A Ga atom (bonded to 5 O; 3.50 Å from the defect) at an O vacancy (charge 0; the missing O was bonded to 1 Ga and 3 Zn; nearest metals Zn at 1.6 Å, Zn at 1.6 Å, Zn at 1.9 Å, Ga at 2.2 Å and Ga at 3.2 Å) in amorphous Ga-Zn oxide (Ga:Zn = 1:1) was studied in r²SCAN (remark: not checked against measurements; a learned potential made the glass; with the core hole its sign may differ), where its initial-state ΔBE(Ga 1s) vs. the Ga mean in the defect-free film equals 0.09 eV and its change in the atom's initial-state Ga 1s binding energy on introducing the defect equals 0.11 eV. Within r²SCAN, a Ga atom (bonded to 4 O; 3.89 Å from the defect) at interstitial H (charge -1; as H on metal; nearest metals Ga at 1.6 Å, Zn at 2.1 Å, Ga at 2.3 Å, Ga at 2.9 Å and Ga at 3.1 Å) in amorphous gallium zinc oxide with an atomic Ga:Zn ratio of 2:1 (remark: not checked against measurements; a learned potential made the glass; usually not the lowest form at this charge; includes a lasting rearrangement of the glass; without the cell's charged background, about 0.2 eV higher per unit of positive charge; with the core hole its sign may differ) is found to have an initial-state ΔBE(Ga 1s) vs. the Ga mean in the defect-free film of -0.12 eV and a change in the atom's initial-state Ga 1s binding energy on introducing the defect of 0.04 eV. A Ga atom (bonded to 5 O; 3.57 Å from the defect) at interstitial H (charge -1; as H on metal; nearest metals Ga at 1.5 Å, Ga at 2.7 Å, Ga at 2.8 Å, Ga at 2.9 Å and Ga at 3.1 Å) in amorphous In-Ga oxide (In:Ga = 1:5) was studied in r²SCAN (remark: not checked against measurements; a learned potential made the glass; usually not the lowest form at this charge; without the cell's charged background, about 0.2 eV higher per unit of positive charge; with the core hole its sign may differ), where its initial-state ΔBE(Ga 1s) vs. the Ga mean in the defect-free film equals -0.29 eV and its change in the atom's initial-state Ga 1s binding energy on introducing the defect equals -0.18 eV. A Ga atom (bonded to 4 O; 2.88 Å from the defect) at interstitial H (charge +1; as a hydroxyl; nearest metals Ga at 2.4 Å, In at 2.5 Å, In at 2.5 Å, Zn at 2.7 Å and Ga at 2.9 Å) in amorphous In-Ga-Zn oxide (In:Ga:Zn = 1:3:2) was studied in r²SCAN (remark: not checked against measurements; a learned potential made the glass; without the cell's charged background, about 0.2 eV higher per unit of positive charge; with the core hole its sign may differ), where its initial-state ΔBE(Ga 1s) vs. the Ga mean in the defect-free film equals -0.07 eV and its change in the atom's initial-state Ga 1s binding energy on introducing the defect equals 0.14 eV.